DFT results

When a bilayer of H-MoSeTe (Te-Mo-Se from the bottom) on H-MoSeTe (Se-Mo-Te from the bottom) with its upper layer shifted 7/12 of the cell's long diagonal from AbA AcA stacking (sites lettered from the bottom, anions in capitals, AbA BaB is at 1/3) is calculated with r²SCAN+rVV10 (remark: not checked against measurements), the stacking energy relative to AbA BaB is 40.57 meV per unit cell and the perpendicular distance between facing atomic planes of neighbouring layers is 3.854 Å.